Simulation summary

1. Hf4C2SbP in P-6m2: PET-OMat-S (machine-learned potential) GH 88.55 GPa, isotropic Young's modulus in the Voigt–Reuss–Hill (VRH) scheme 224.3 GPa, C11 260.3 GPa, C12 102.8 GPa, C13 109.8 GPa, C33 275.6 GPa
2. Cs2ZrCl4Br2 in C2/m: DFT-PBEsol GH 5.40 GPa, isotropic Young's modulus in the Voigt–Reuss–Hill (VRH) scheme 14.08 GPa, Hill-averaged Poisson ratio 0.303, longitudinal acoustic velocity (polycrystalline average) 2.239 km/s, transverse elastic wave velocity in the polycrystal 1.189 km/s
3. B2NP in P-4m2: DFT-PBEsol GH 214.6 GPa, isotropic Young's modulus in the Voigt–Reuss–Hill (VRH) scheme 491.8 GPa, C11 515.3 GPa, C12 39.94 GPa, C13 118.2 GPa
4. Ta3Co in P4/mmm: EAM (force field) GH 51.71 GPa, isotropic Young's modulus in the Voigt–Reuss–Hill (VRH) scheme 140.1 GPa, C11 192.4 GPa, C12 151.6 GPa, C13 140.2 GPa, C33 202.8 GPa
5. W2MoNi in P4/mmm: PET-OMat-S (machine-learned potential) GH 66.54 GPa, isotropic Young's modulus in the Voigt–Reuss–Hill (VRH) scheme 184.0 GPa, C11 292.5 GPa, C12 236.9 GPa, C13 250.9 GPa, C33 283.1 GPa
6. CuHf3N4 in Pm-3m: PET-MAD-S 1.6 (machine-learned potential) GH 152.8 GPa, isotropic Young's modulus in the Voigt–Reuss–Hill (VRH) scheme 386.3 GPa, C11 538.0 GPa, C12 140.3 GPa, C44 128.0 GPa, Hill-averaged Poisson ratio 0.264
7. RbPdO6Br in P312: SevenNet-0+D3(BJ) (machine-learned potential) GH 21.42 GPa, isotropic Young's modulus in the Voigt–Reuss–Hill (VRH) scheme 56.28 GPa, C11 125.4 GPa, C12 68.55 GPa, C13 21.43 GPa, C33 50.62 GPa
8. Ga3NP2 in Imm2: DFT-PBEsol GH 62.61 GPa, isotropic Young's modulus in the Voigt–Reuss–Hill (VRH) scheme 156.7 GPa, Hill-averaged Poisson ratio 0.251, empirically estimated Vickers hardness 9.455 GPa, longitudinal acoustic velocity (polycrystalline average) 6.327 km/s
9. Ta2V4C3 in P3m1: SevenNet-0 (machine-learned potential) GH 68.44 GPa, isotropic Young's modulus in the Voigt–Reuss–Hill (VRH) scheme 181.9 GPa, C11 287.0 GPa, C12 119.8 GPa, C13 123.3 GPa, C33 285.7 GPa
10. CaMg2Sb2 in P-3m1, P = 8 GPa: DFT-PBEsol GH 34.65 GPa, isotropic Young's modulus in the Voigt–Reuss–Hill (VRH) scheme 89.78 GPa, C11 121.4 GPa, C12 57.01 GPa, C13 50.86 GPa
11. CdHg4S3Te2 in R3m: PET-MAD-S 1.6 (machine-learned potential) GH 13.96 GPa, isotropic Young's modulus in the Voigt–Reuss–Hill (VRH) scheme 37.98 GPa, C11 66.30 GPa, C12 37.20 GPa, C13 30.53 GPa, C33 77.81 GPa
12. TaNbRu3 in Cmcm: PET-OMat-S (machine-learned potential) GH 68.71 GPa, isotropic Young's modulus in the Voigt–Reuss–Hill (VRH) scheme 186.7 GPa, maximum phonon frequency at Γ (simulation cell) 251.1 1/cm, energy relative to the composition-weighted average of Ta2Ru3 and Nb2Ru3 in their I4/mmm forms 0.814 meV/atom, Hill-averaged Poisson ratio 0.359, longitudinal acoustic velocity (polycrystalline average) 5.094 km/s
13. SrNiAu2 in R3m: PET-OMat-S (machine-learned potential) GH 20.29 GPa, isotropic Young's modulus in the Voigt–Reuss–Hill (VRH) scheme 54.35 GPa, C11 108.2 GPa, C12 52.58 GPa, C13 34.60 GPa, C33 68.73 GPa
14. Sr3ZnMg3Si2 in P-62m: MACE-MPA-0 (machine-learned potential) GH 26.75 GPa, isotropic Young's modulus in the Voigt–Reuss–Hill (VRH) scheme 65.79 GPa, C11 70.20 GPa, C12 22.55 GPa, C13 26.51 GPa, C33 74.48 GPa
15. In2GaAlP3Bi in Cm: MACE-MPA-0 (machine-learned potential) GH 22.48 GPa, isotropic Young's modulus in the Voigt–Reuss–Hill (VRH) scheme 60.16 GPa, Hill-averaged Poisson ratio 0.338, longitudinal acoustic velocity (polycrystalline average) 4.317 km/s, transverse elastic wave velocity in the polycrystal 2.136 km/s, ΘD (elastic) 239.5 K
16. K2CrH5 in P4/mmm: PET-OMat-S (machine-learned potential) (remark: not the ground state) GH 13.02 GPa, isotropic Young's modulus in the Voigt–Reuss–Hill (VRH) scheme 31.99 GPa, C11 38.30 GPa, C12 4.17 GPa, C13 8.08 GPa, C33 66.98 GPa